Pb5Sn4Te10 in R-3m, (0001) surface
functional: r2SCAN meta-GGA
WF: 5.6 eV

Pt2Si in I4/mmm, (101) surface
functional: r2SCAN+rVV10
WF: 5.0 eV
measured: Pt2Si (I4/mmm): work function 5.6 eV (approximate mid-value of reported values)

(001)-oriented La3 N6 Ta2 surface in I4/mmm
functional: r2SCAN meta-GGA
WF: 1.8 eV

(001)-oriented Hf4 Li2 Tc3 surface in I4/mmm
functional: r2SCAN+rVV10
WF: 3.0 eV

(001)-oriented Re1 Si1 Th1 surface in P4/nmm
functional: DFT (PBE)
WF: 2.5 eV

(112)-oriented In1 P1 Pt5 surface in P4/mmm
functional: r2SCAN meta-GGA
WF: 5.2 eV

(010)-oriented Au1 Pt4 Sr1 Y4 surface in Cmcm
functional: r2SCAN+rVV10
WF: 2.9 eV

(110)-oriented La1 Rh1 surface in Pm-3m
functional: r2SCAN+rVV10
WF: 2.9 eV

(110)-oriented Ba1 Ni1 S2 surface in P4/nmm, non-spin-polarized
functional: DFT (PBE)
WF: 4.2 eV

(105)-oriented In1 La1 Si1 surface in Imma
functional: r2SCAN meta-GGA
WF: 3.9 eV

(0001)-oriented Pt2 W1 surface in P6₃/mmc
functional: r2SCAN meta-GGA
WF: 4.5 eV

(110)-oriented Pa3 Sb1 surface in Pm-3m
functional: DFT (PBE)
WF: 3.3 eV